Al$_3$Mo in #12 by the RPA on formation and cohesion (on PBEsol's orbitals) → formation energy in the random phase approximation -0.33 eV/atom, RPA cohesive energy 4.34 eV/atom
Y2NiGe2 in C2/m by r2SCAN → ΔE$_f$ -0.89 eV/atom
CoNiS$_4$ in #14 by r2SCAN → volume 14.8 A^3/atom
PdRb$_2$O$_2$ in #71 by PBEsol → net spin moment 0.00 Bohr magnetons per atom